Calculated properties

Compound & Space group & Theory & Energy of formation [eV/atom] \\
\hline
PdTi$_2$ScN & I4/mcm, tetragonal & LDA & -1.31 \\